DFT results

With PBEsol ΔSCF on r2SCAN+rVV10 geometries, we obtain for a surface Zr atom (bonded to 6 O, and to O of the adsorbate; 1.3 Å below the adsorbate-free surface's top heavy atom) beside intact adsorbed iPrOH on bare monoclinic ZrO2(-111) (coverage 0.75 per nm²) (remark: its lab check passed, but had no case like this; its calibration, in a metal, may not carry over; less sure for a transition metal in a compound) a Zr 3d5/2 BE (vs. E$_{vac}$ of the adsorbate-free surface, one-point calibration to experiment) of 186.45 eV.